First-principles data

1. AlCo2La2Si (P4mm): MACE-MPA-0 (machine-learned potential) B0 40 GPa